Calculated properties

## Fe5Ge2 in C2/m, ferromagnetically ordered
r²SCAN results
average DOS within approximately ±0.2 eV of the Fermi level: 0.517 states/eV per atom
spin polarisation in the vicinity of the Fermi level: -38.83 %
largest on-site spin moment: 2.701 Bohr magnetons

## Ag5Pd3 in P2/m
HSE03 results
average DOS within approximately ±0.2 eV of the Fermi level: 0.270 states/eV per atom

## RhIrCr6 in Pm-3, (001)-plane biaxial strain: -1%
v2-sregTM results
average DOS within approximately ±0.2 eV of the Fermi level: 1.501 states/eV per atom

## NbHf2S3Te3 in P3m1, (0001)-plane biaxial strain: -2%
HSE06+D3(BJ) results
average DOS within approximately ±0.2 eV of the Fermi level: 0.356 states/eV per atom

## CoFe3Ni4 in P4/mmm
r²SCAN results
average DOS within approximately ±0.2 eV of the Fermi level: 0.636 states/eV per atom
spin polarisation in the vicinity of the Fermi level: -59.15 %
largest on-site spin moment: 2.915 Bohr magnetons

## GaAlZn8 in C2/m, (001)-plane biaxial strain: -1.5%
r²SCAN-L results
average DOS within approximately ±0.2 eV of the Fermi level: 0.301 states/eV per atom

## anti-NiAs-type niobium(III) nitride
r²SCAN results
average DOS within approximately ±0.2 eV of the Fermi level: 0.180 states/eV per atom
mean carrier speed at the Fermi energy: 4.543 10⁵ m/s

## Cu5Ag3 in Cm
GGA-PBEsol results
average DOS within approximately ±0.2 eV of the Fermi level: 0.279 states/eV per atom

## PtTe2 (platinum ditelluride) in P21/c
rev-vdW-DF2 results
average DOS within approximately ±0.2 eV of the Fermi level: 0.435 states/eV per atom
G_Hill: 23.66 GPa
isotropic Young's modulus in the Voigt–Reuss–Hill (VRH) scheme: 64.09 GPa
Poisson's ratio (Voigt–Reuss–Hill average): 0.354

## Nb4C5 in I4/m
GGA-PBEsol results
average DOS within approximately ±0.2 eV of the Fermi level: 0.430 states/eV per atom

## Fe5Pt in C2/m, ferromagnetically ordered
r²SCAN results
average DOS within approximately ±0.2 eV of the Fermi level: 0.444 states/eV per atom
spin polarisation in the vicinity of the Fermi level: -44.29 %
largest on-site spin moment: 3.009 Bohr magnetons

## Cs2SbF6 in Fm-3m
AM05 results
remark: doubtful: the average over energy may be far from the value at the Fermi level itself, and can even change the other way
average DOS within approximately ±0.2 eV of the Fermi level: 0.516 states/eV per atom